Calculated properties

[r2SCAN+rVV10] antipolar orthorhombic (Pbca) HfO2 with Te on 12.5% of the cation sites, stress-free, one quasi-random Hf28Te4O64 cell: mean Bader net atomic charge on tellurium = 2.48 e, mean Bader net atomic charge on hafnium = 2.73 e, mean Bader net atomic charge on oxygen = -1.35 e
[r2SCAN+rVV10] monoclinic (P21/c) HfO2 with Te on 6.25% of the cation sites, stress-free, one quasi-random Hf30Te2O64 cell: mean Bader net atomic charge on tellurium = 2.49 e, mean Bader net atomic charge on hafnium = 2.73 e, mean Bader net atomic charge on oxygen = -1.35 e